Crystal; Symmetry; System; Method; Calculated band-gap energy [eV]
(110) cubic strontium difluoride surface; Fm-3m; 16.3 Å thick layer; DFT (r2SCAN); 6.33